DFT-LDA gives Cs2 Cu2 Se4 Ti1 (space group No. 132) (under biaxial strain of -3% in the (001) plane, other dimensions fixed) a theoretical band gap of 1.26 eV.

DFT (PBE) predicts that Ge1 Mg1 O4 Zn1 (space group No. 24) (remark: doubtful) has a hole mass (harmonic mean over directions) of 3.140 m_e.

DFT (PBE) predicts that PdPt2 (space group P63/mmc) has a formation energy of 0.14 eV per atom.

r2SCAN meta-GGA gives Au2 Mn1 (space group No. 139) (+3% (001) biaxial strain) a theoretical band gap of 0.00 eV.